Simulation summary

Calculations on MnCuGaAl (space group #47) with DFT-r2SCAN yield a unscreened plasma energy of free electrons of 6.42 eV, a least unscreened plasma energy over polarisations of 6.12 eV, a lowest plasmon of 16.82 eV, a plasmonic quality −ε1/ε2 at 633 nm of 0.02, a sunlight absorbed by an opaque piece of 40 % and a daylight through a 10 nm film of 27 %.
With DFT-r2SCAN, we obtain for Zn₈Ga₆Al (space group #148) a unscreened plasma energy of free electrons of 6.30 eV, a least unscreened plasma energy over polarisations of 6.06 eV, a lowest plasmon of 13.49 eV, a plasmonic quality −ε1/ε2 at 633 nm of 1.3, a sunlight absorbed by an opaque piece of 16 % and a daylight through a 10 nm film of 9 %.
Calculations on Mg₅Au₆Sn (space group #65) with DFT-r2SCAN yield a unscreened plasma energy of free electrons of 6.48 eV, a least unscreened plasma energy over polarisations of 5.88 eV, a plasmonic quality −ε1/ε2 at 633 nm of 1.5, a sunlight absorbed by an opaque piece of 18 %, a daylight through a 10 nm film of 20 % and a width of hyperbolic range of 0.00 eV.
Calculations on TaRh2Cu (space group Fm-3m) with DFT-r2SCAN yield a unscreened plasma energy of free electrons of 3.58 eV, a lowest plasmon of 14.38 eV, a sunlight absorbed by an opaque piece of 43 %, a daylight through a 10 nm film of 23 % and a mean interband ε2 from 800 to 2500 nm of 43.
With r2SCAN+rVV10, we obtain for Sn6AsSe3S2 (space group C2/m) a unscreened plasma energy of free electrons of 3.66 eV, a least unscreened plasma energy over polarisations of 3.39 eV, a lowest plasmon of 15.89 eV, a sunlight absorbed by an opaque piece of 43 %, a daylight through a 10 nm film of 10 % and a width of hyperbolic range of 0.00 eV.
With DFT-r2SCAN, we obtain for La₂IrAgZn (space group #11) a unscreened plasma energy of free electrons of 2.83 eV, a least unscreened plasma energy over polarisations of 2.24 eV, a lowest plasmon of 12.11 eV, a plasmonic quality −ε1/ε2 at 633 nm of 0.14, a sunlight absorbed by an opaque piece of 41 % and a daylight through a 10 nm film of 31 %.
Calculations on Mg2Hf4CN (space group P-3m1) with DFT-r2SCAN yield a unscreened plasma energy of free electrons of 3.86 eV, a least unscreened plasma energy over polarisations of 2.11 eV, a lowest plasmon of 14.73 eV, a plasmonic quality −ε1/ε2 at 633 nm of 0.19, a sunlight absorbed by an opaque piece of 47 % and a daylight through a 10 nm film of 34 %.
Calculations on Fe₇PtN₂ (space group #225) with DFT-r2SCAN yield a unscreened plasma energy of free electrons of 2.67 eV, a lowest plasmon of 11.70 eV, a sunlight absorbed by an opaque piece of 46 %, a daylight through a 10 nm film of 23 % and a mean interband ε2 from 800 to 2500 nm of 36.
Calculations on Pd3Pt2Zn (space group Cmmm) with DFT-r2SCAN yield a unscreened plasma energy of free electrons of 5.51 eV, a least unscreened plasma energy over polarisations of 4.77 eV, a plasmonic quality −ε1/ε2 at 633 nm of 0.88, a sunlight absorbed by an opaque piece of 26 %, a daylight through a 10 nm film of 22 % and a width of hyperbolic range of 0.00 eV.
Calculations on ScRhIn₄Ga (space group #123) with DFT-r2SCAN yield a unscreened plasma energy of free electrons of 4.94 eV, a least unscreened plasma energy over polarisations of 4.20 eV, a lowest plasmon of 12.71 eV, a plasmonic quality −ε1/ε2 at 633 nm of 0.20, a sunlight absorbed by an opaque piece of 39 % and a daylight through a 10 nm film of 20 %.
With DFT-r2SCAN, we obtain for CaYbAgSi₃ (space group #69) a unscreened plasma energy of free electrons of 2.08 eV, a least unscreened plasma energy over polarisations of 1.50 eV, a lowest plasmon of 13.98 eV, a sunlight absorbed by an opaque piece of 56 %, a daylight through a 10 nm film of 29 % and a width of hyperbolic range of 0.00 eV.
Calculations on Au₃Sn₂Sb₂ (space group #12) with r2SCAN+rVV10 yield a unscreened plasma energy of free electrons of 5.95 eV, a least unscreened plasma energy over polarisations of 4.81 eV, a lowest plasmon of 12.75 eV, a plasmonic quality −ε1/ε2 at 633 nm of 0.56, a sunlight absorbed by an opaque piece of 27 % and a daylight through a 10 nm film of 16 %.
Calculations on Y₄Ag₂AuAl (space group #166) with DFT-r2SCAN yield a unscreened plasma energy of free electrons of 3.58 eV, a least unscreened plasma energy over polarisations of 3.48 eV, a lowest plasmon of 11.81 eV, a plasmonic quality −ε1/ε2 at 633 nm of 0.06, a sunlight absorbed by an opaque piece of 45 % and a daylight through a 10 nm film of 37 %.
With DFT-r2SCAN, we obtain for SrIr2 (space group P63/mmc) a unscreened plasma energy of free electrons of 4.07 eV, a least unscreened plasma energy over polarisations of 4.00 eV, a lowest plasmon of 12.77 eV, a plasmonic quality −ε1/ε2 at 633 nm of 0.20, a sunlight absorbed by an opaque piece of 37 % and a daylight through a 10 nm film of 19 %.
With DFT-r2SCAN, we obtain for WAl (space group #227) a unscreened plasma energy of free electrons of 3.08 eV, a lowest plasmon of 20.86 eV, a plasmonic quality −ε1/ε2 at 633 nm of 0.17, a sunlight absorbed by an opaque piece of 43 %, a daylight through a 10 nm film of 23 % and a mean interband ε2 from 800 to 2500 nm of 42.
Calculations on TiMo₃B₄ (space group #38) with DFT-r2SCAN yield a unscreened plasma energy of free electrons of 5.05 eV, a least unscreened plasma energy over polarisations of 4.97 eV, a lowest plasmon of 23.89 eV, a plasmonic quality −ε1/ε2 at 633 nm of 0.00, a sunlight absorbed by an opaque piece of 40 % and a daylight through a 10 nm film of 22 %.